We ran r²SCAN on Cu₂CdGeSe₂S₂ in Fmm2, #42 and found that its incompressibility is 70 GPa.
We ran r2SCAN+rVV10 on InSnSe3 in P-31m and found that its incompressibility is 30 GPa.
We ran r²SCAN on intermetallic Pt₅In in C2/m, #12 and found that its incompressibility is 233 GPa.
When intermetallic SmIrIn in P-62m, #189 is calculated with r²SCAN, the incompressibility is 115 GPa.
When intermetallic Ca₃Cu₄Zn₄ in I-43m, #217 is calculated with r²SCAN, the incompressibility is 67 GPa.
We ran r²SCAN on LiInF₄ (lithium indium fluoride) in Pbcn, #60 and found that its incompressibility is 73 GPa.
When Ba₂Y₃S₆ (barium yttrium sulfide) in C2/m, #12 is calculated with r2SCAN+rVV10, the incompressibility is 58 GPa.
When Fe6CoRh in P4/mmm is calculated with r²SCAN, the incompressibility is 200 GPa.